Calculated properties

crystal, symmetry, system, functional, result
Cd7Se5Te2, R3m, "In on the Cd site (InCd) (site 7 of 7), 1 in every 21 substituted", r²SCAN, a-axis length 4.438 Å; length of lattice vector c 75.92 Å; mean dopant–neighbour distance over the 4 closest atoms 2.782 Å; volumetric strain based on volume per atom 0.819 %
WAl5, P6322, "Nb substituting for W, 1 in 6", PET-OMat-S (machine-learned potential), energy of substitution -0.47 eV